{"formula": "gaseous PdMe2(PMe3)", "case": "name: dimethyl(trimethylphosphine)palladium", "xc": "ωB97M-V without VV10//ωB97X-D3(BJ)", "remark": "not checked against measurements", "mean static electronic polarizability [Å³]": 19.7}
{"formula": "In-Ga-Zn oxide (amorphous, 3:1:1 metal atomic ratio)", "case": "O atom (neighbours Ga at 1.88 Å (which has 5 O), Ga at 2.00 Å (5 O), In at 2.17 Å (6 O)), sample 5, generated by quenching, no defect introduced, smeared by 1 eV, energy axis anchored to the peak position measured for ZnO", "xc": "r2SCAN with a full core hole", "remark": "such values missed their lab check; a learned potential made the glass", "onset of the O K-edge absorption (where the cross-section reaches 0.25 Mb) [eV]": 531.95, "centroid of the O K-edge absorption (over 528 to 548 eV) [eV]": 538.20, "peak energy of the O K-edge absorption (1st of 2 peaks) [eV]": 534.1, "peak energy of the O K-edge absorption (2nd of 2 peaks) [eV]": 538.2}
{"formula": "the aqueous cleavage of the Si-C bond of Si(OH)3-CH3 (a cluster model of a low-k organosilicate) by F⁻", "case": "2 further explicit waters, etchant at 1 mol/L, associative path", "xc": "LC-ωPBE-D3(BJ)/SMD//B3LYP-D4", "remark": "this method missed its lab check", "Gibbs energy of the reactant complex relative to the separated reactants (25 °C) [kJ/mol]": 5.4, "Gibbs energy of the first transition state relative to the separated reactants (Si-F forms, 25 °C) [kJ/mol]": 52.8, "Gibbs energy of the intermediate relative to the separated reactants (adduct, 25 °C) [kJ/mol]": 38.8, "Gibbs energy of the second transition state relative to the separated reactants (Si-C breaks and H transfer, 25 °C) [kJ/mol]": 159.2, "Gibbs energy of the product complex relative to the separated reactants (25 °C) [kJ/mol]": -54.9}
{"formula": "the reaction SiCl4* → SiCl3* + Cl* on Si-terminated CoSi2(111) precovered with 9.0 Cl per nm²", "case": "1.12 nm² cell", "xc": "rev-vdW-DF2", "remark": "the barrier may be too high, as the path starts above the reactants' lowest state; the saddle has no imaginary mode on a rigid slab; the surface itself rearranges; the layer rearranges into a higher form than its reference, and a lower one may exist; may include a further rebuilding of the surface; the saddle is mainly another motion than the bond's breaking", "Si-Cl distance in the transition state (breaking bond) [Å]": 3.23, "net Bader charge on the adsorbate in the transition state [e]": -0.67, "zero-point correction to the forward barrier [eV]": -0.02}
{"formula": "ZrC", "sg": "Fm-3m", "case": "dissolved Fe, rich limits set by the pure elements or spontaneous vacancies, ignoring other compounds", "xc": "PBEsol on r2SCAN geometries", "remark": "the same calculation in r2SCAN missed its lab check; this route is in doubt", "equilibrium activation energy of diffusion by Zr vacancies, from its most stable site (Zr-rich) [eV]": 9.73, "equilibrium activation energy of diffusion by Zr vacancies, from its most stable site (C-rich) [eV]": 8.76}
{"formula": "Si2H6* → SiH3SiH2* + H* on Ni/Si-terminated NiSi(111) with 1.9 EtCp/nm² preadsorbed", "case": "1.54 nm² surface supercell", "xc": "rev-vdW-DF2", "remark": "this method missed its lab check on clean surfaces' barriers", "activation barrier from the adsorbed reactant [eV]": 0.08, "reverse activation barrier from the separately adsorbed products [eV]": 1.35}
{"formula": "In-Ga-Zn oxide (amorphous, 2:1:2 metal atomic ratio)", "case": "Ga atom (bonded to 4 O; 3.67 Å from the defect) at an O vacancy (charge 0; the missing O was bonded to 1 In, 1 Ga and 1 Zn; nearest metals Ga at 1.7 Å, Zn at 1.8 Å, Zn at 2.6 Å, In at 2.9 Å and Ga at 3.7 Å)", "xc": "HSE06 on r2SCAN geometries", "remark": "such values missed their lab check; a learned potential made the glass", "quadrupole coupling C_Q of ⁷¹Ga [MHz]": 18.4}
{"formula": "*RuH2 + *H → *RuH + *H2 on the mixed Al/Ru-terminated RuAl(110) surface", "xc": "r2SCAN+rVV10//rev-vdW-DF2", "remark": "the same calculation in rev-vdW-DF2 missed its lab check; the energy of spin polarization is rev-vdW-DF2's; probably too high; only an estimate, as no saddle converged; the slab's lower magnetic state isn't used", "activation barrier from the separately adsorbed reactants [eV]": 1.68}
{"formula": "monoclinic ZrO2", "sg": "P21/c", "case": "Si on Zr's site, charge -1, C1 symmetry, local vibrational mode: the 2nd highest of 2, mainly a stretch of O-Si", "xc": "RPBE at r2SCAN's lattice", "remark": "its lab check passed, but had no case like this; may lie within the host's longitudinal optical band", "harmonic wavenumber [cm-1]": 794}
{"formula": "non-crystalline HfO2 carrying 6.7 OH per nm² of surface", "case": "C atom (in C2H5Zn; bonded to 3 H and C) of the adsorbed product of the step O-H* + ZnEt2 → O-ZnEt* + C2H6, adsorption density 0.84 nm⁻²", "xc": "r2SCAN+rVV10", "remark": "one small patch, and a learned potential made the glass; the product may have lower forms", "shortest bond length C-H [Å]": 1.09, "longest bond length C-H [Å]": 1.10, "bond length C-C [Å]": 1.53, "height above the adsorbate-free surface's top heavy atom [Å]": -0.8}
{"formula": "SiO2(10-10) (α-quartz) hydroxylated with 7.6 vicinal silanols per nm²", "case": "surface O atom (bonded to H and Si, and to Al of the adsorbate; donating an H bond to O; level with the adsorbate-free surface's top heavy atom) beside the adsorbed product of the step O-H* + AlMe3 → O-AlMe2* + CH4, adsorption density 0.76 nm⁻²", "xc": "r2SCAN on r2SCAN+rVV10 geometries", "remark": "the product may have lower forms", "Bader charge of O (ground state) [e]": -1.57, "Bader charge of O (with the core hole, counting its charge) [e]": -0.92}
{"formula": "free-standing 1H-MoSe2 monolayer with one top-face Se monovacancy and a single Ar atom on the sheet", "case": "in its physisorption well on the way out below", "xc": "r2SCAN+rVV10", "height above the sheet's mid-plane [Å]": -4.99, "lateral distance from the defect's centre [Å]": 1.99, "Bader charge of Ar [e]": -0.01, "shortest distance from the guest Ar to the sheet's Se [Å]": 3.85, "largest displacement of an atom of the sheet [Å]": 0.00, "net spin moment [μB]": 0.00}
{"formula": "interstitially incorporated C close to where the Al2O3 film meets the 4H-SiC(0001) substrate", "case": "3.1 Å into the amorphous Al2O3 from interface 1, the Si face, (0001), of 4H-SiC against Al2O3, bonded to 1 Al + 2 O at charge +2, bonded to 4 Al at charge -4, Fermi level at the VBM of 4H-SiC, against graphite", "xc": "HISS", "remark": "one site in one model; includes a wider rearrangement of the stack; the defect moves or rebonds away from this site; not converged with the cell's size; its depth differs with its charge; not checked against measurements", "formation energy (charge -4) [eV]": 12.73}
{"formula": "aqueous conversion of [Hf(HPO4)(OH)(H2O)4]⁺ (pentagonal bipyramidal, singlet, ligand bound by 2 phosphoryl O, protonated at phosphoryl O) to [Hf(HPO4)(OH)(H2O)5]⁺ (dodecahedral, singlet, ligand bound by 2 phosphoryl O, protonated at phosphoryl O)", "case": "balanced by liquid water; ligand, in any protonation state: phosphate", "xc": "r2SCAN-D4/SMD//B3LYP-D4 with no outer waters", "remark": "not checked against measurements", "standard Gibbs energy change at 25 °C [kJ/mol]": 13.1}
{"formula": "single manganese adatom at an A-type step, with its square microfacet, on Hf(0001)", "xc": "GGA-PBEsol", "remark": "the same calculation in r2SCAN+rVV10 missed its lab check on metal adatoms; functionals disagree on its spin", "adsorption energy at the step's foot, from the free atom (negative if bound) [eV]": -4.185}
{"formula": "diamond cubic Si", "case": "defect pair of a Ga substitutional and interstitial Cr (Ga_Si–Cr_i), μ_tot(q = +1) = 4 μB, μ_tot(q = 0) = 5 μB", "xc": "HSE06", "remark": "the carrier changes its orbital on the way; such barriers missed their lab check, and real ones can be far lower", "Marcus capture barrier (electron capture at charge +1) [eV]": 2.26, "Marcus capture barrier (hole capture at charge 0) [eV]": 0.13}
{"formula": "Rh(CH2CHCH2)3* → Rh(CH2CHCH2)2(CH2CHCH)* + H* on Rh(211) precovered with 7.9 NH/nm²", "case": "1.78 nm² surface supercell", "xc": "harmonic transition-state theory on r2SCAN+rVV10//rev-vdW-DF2", "remark": "the same calculation in rev-vdW-DF2 missed its lab check on clean surfaces' barriers; an adsorbed state may be short-lived; the layer rearranges into a higher form than its reference, and a lower one may exist; the barrier may be too low, as DFT didn't follow the whole path; the slab's lower magnetic state isn't used; may be too fast, as any rise to the separated fragments isn't counted", "log10 of the forward rate constant in s⁻¹ (200 °C)": 3.6, "log10 of the forward rate constant in s⁻¹ (300 °C)": 5.3, "log10 of the forward rate constant in s⁻¹ (400 °C)": 6.5}
{"formula": "Fe_5 cluster supported on a MoTe2 monolayer", "case": "no reaction with the surface", "xc": "r2SCAN+rVV10", "remark": "this method missed its lab check; the flat form isn't level", "energy of the heaped or upright form less the flat-lying form [eV]": -0.40}
{"formula": "TiAlN2", "sg": "I41/amd, No. 141", "case": "Sb-on-N substitution (Sb_N), ordered alloy", "xc": "RPBE on r2SCAN geometries", "remark": "not checked against measurements", "solution energy (against bulk Sb and N2) [eV]": 11.22}
{"formula": "clean Ge(111) 2×2 surface with Ge adatoms", "case": "reaction SiF4(g) → SiF3* + F* (dissociative adsorption; SiF3 goes to the Ge rest atom and F to the Ge adatom) at an adatom and the nearest rest atom (bare Ge and bare Ge), surface cell area 1.66 nm²", "xc": "transition-state theory on RPBE//r2SCAN+rVV10", "remark": "r2SCAN+rVV10 missed its lab check on barriers; a higher saddle may lie on the way", "log10 of the rate of crossing the barrier in s⁻¹ (from the gas at 1 Torr, per free site, 300 °C)": -8.1, "log10 of the rate of crossing the barrier in s⁻¹ (from the gas at 1 Torr, per free site, 400 °C)": -6.6, "log10 of the rate of crossing the barrier in s⁻¹ (from the gas at 1 Torr, per free site, 500 °C)": -5.4}
{"formula": "amorphous gallium-zinc oxide (2:1 Ga:Zn)", "case": "O atom (bonded to 2 Ga and 1 Zn; 3.50 Å from the defect) at interstitial H (charge -1; as a hydroxyl; nearest metals Zn at 2.3 Å, Ga at 2.4 Å, Ga at 2.5 Å, Zn at 2.6 Å and Ga at 3.3 Å)", "xc": "HSE06 on r2SCAN geometries", "remark": "such values missed their lab check; a learned potential made the glass; it may ionize in a larger cell; metals trap two of the electrons; the sign means little, as η is near 1", "quadrupole coupling C_Q of ¹⁷O [MHz]": 6.03}
{"formula": "first transition state in the aqueous cleavage of the Si-O bond of Si-OH at a bridgehead of the cage Si(OSiH2O)3SiH (a cluster model of SiO2) by H3PO4", "case": "3 further explicit waters, etchant at 1 mol/L, associative path; at this point: Si-O forms", "xc": "ωB97M-V/SMD//B3LYP-D4", "Si-O Wiberg bond order (bond to the leaving group)": 0.74, "intrinsic atomic orbital charge on the central Si [e]": 1.89, "intrinsic atomic orbital charge on the leaving O [e]": -0.86, "Si-O Wiberg bond order (forming bond)": 0.23}
{"formula": "reaction Ni(CH2CHCH2)(Cp)* → Ni(CH2CHCH2)* + (Cp)* on Al-terminated Ni2Al3(10-11)", "xc": "harmonic transition-state theory on optB88-vdW//rev-vdW-DF2", "remark": "the same calculation in rev-vdW-DF2 missed its lab check on barriers; DFT didn't follow the whole path", "log10 of the forward rate constant in s⁻¹ (200 °C)": 7.7, "log10 of the forward rate constant in s⁻¹ (300 °C)": 8.5, "log10 of the forward rate constant in s⁻¹ (400 °C)": 9.1, "log10 of the backward rate constant in s⁻¹ (300 °C, per site at unit coverages)": -16.4, "log10 of the reaction probability per collision from the gas (300 °C)": 0.0}
{"formula": "Si at the Σ19 (331)[1-10] symmetric tilt grain boundary in fcc Al", "case": "substituting for Al, 2.88 solute atoms per nm²", "xc": "r2SCAN + Landauer transport", "remark": "this method missed its lab check on pure metals' clean boundaries; may not be converged", "specific resistance added to the clean boundary's [fΩ m²]": 0.010, "specific resistance [fΩ m²]": 0.384, "mean electron reflection probability [%]": 34.5, "Landauer conductance per area [×10¹⁵ S/m²]": 0.8996}
{"formula": "NbB2", "sg": "P6/mmm, No. 191", "case": "interstitial Cl (Cl_i), P_HCl = P_H2 = 1 bar, solid solution only, compounds not considered", "xc": "RPBE on rescaled r2SCAN geometries", "remark": "not checked against measurements; the real crystal is probably full of vacancies, unlike this ideal one; the small cell strains the interstitial, raising its energy", "log10 of the solubility in Cl atoms per host atom (100 °C)": -170.3, "log10 of the solubility in Cl atoms per host atom (400 °C)": -96.9, "log10 of the solubility in Cl atoms per host atom (800 °C)": -62.7}
{"formula": "Li-doped CdTe (F-43m, 4.5×10²⁰ cm⁻³, 3.12% of Cd sites substituted)", "case": "periodically repeated neutral impurity, at the pure host's r2SCAN+rVV10 lattice constants, SOC not included", "xc": "LAK on r2SCAN geometries", "remark": "the same calculation in HSE06 missed its lab check", "rise of the absorption edge [eV]": 0.302, "optical effective mass of the holes [m_e]": 0.639, "unscreened plasma energy [eV]": 0.987}
{"formula": "Ni substituting for Al at the Σ3 (112)[1-10] symmetric tilt grain boundary in L12 Al3Sc", "case": "substituting on the most compressed Al site, one solute atom per 1.64 nm²", "xc": "r²SCAN", "remark": "not checked against measurements", "segregation energy from a substitutional site in bulk Al3Sc (negative if bound) [eV]": -0.21}
{"formula": "the aqueous equilibrium [Zr(C3H2O4)2(H2O)4] ⇌ [Zr(C3H2O4)2(OH)(H2O)2]⁻ + H2O + H⁺", "case": "ligand, in any protonation state: malonate", "xc": "ωB97M-V/C-PCM//B3LYP-D4 with no outer waters and a literature proton hydration energy", "remark": "the same calculation in ωB97M-V/SMD missed its lab check", "pKa at 25 °C": -5.2}
{"formula": "N2H4/Ir(111) with 1.9 acac nm⁻² preadsorbed", "case": "1.61 nm² cell, acac: acetylacetonate", "xc": "rev-vdW-DF2", "remark": "this method missed its lab check on clean surfaces", "adsorption energy (negative if bound) [eV]": -1.59}
{"formula": "gaseous Fe(CO)4(NMe3)", "case": "name: tetracarbonyl(trimethylamine)iron", "xc": "binary-encounter-Bethe (BEB) theory on Hartree-Fock orbitals with an ωB97M-V threshold", "remark": "not checked against measurements; its ionization threshold is unsure", "peak total electron-impact ionization cross section [Å²]": 23.3, "electron energy at the peak of the ionization cross section [eV]": 94}
{"formula": "amorphous indium-gallium oxide (1:5 In:Ga)", "case": "O atom (neighbours Ga at 1.86 Å (which has 4 O), Ga at 1.93 Å (4 O), Ga at 1.94 Å (4 O); 2.1 Å from the defect) at an O vacancy (charge +2; the missing O was bonded to 3 Ga; nearest metals Ga at 2.0 Å, Ga at 2.2 Å, Ga at 2.3 Å, Ga at 3.2 Å and Ga at 3.9 Å), 1 eV smearing, energy calibration from the experimental ZnO peak position", "xc": "r2SCAN with a full core hole", "remark": "not checked against measurements; a learned potential made the glass", "peak cross-section of the O K-edge absorption (1st of 3 peaks) [Mb]": 1.15, "peak cross-section of the O K-edge absorption (2nd of 3 peaks) [Mb]": 0.92, "peak cross-section of the O K-edge absorption (3rd of 3 peaks) [Mb]": 0.40}
{"formula": "In-Ga-Zn oxide (amorphous, 1:3:2 metal atomic ratio)", "case": "O atom (neighbours Ga at 1.87 Å (which has 4 O), Zn at 1.95 Å (5 O), Zn at 2.12 Å (4 O), Zn at 2.15 Å (4 O)), sample 6, generated by quenching, no defect introduced, smeared by 1 eV, energy axis anchored to the peak position measured for ZnO", "xc": "r2SCAN with a full core hole", "remark": "not checked against measurements; a learned potential made the glass", "peak cross-section of the O K-edge absorption (1st of 2 peaks) [Mb]": 1.49, "peak cross-section of the O K-edge absorption (2nd of 2 peaks) [Mb]": 0.50}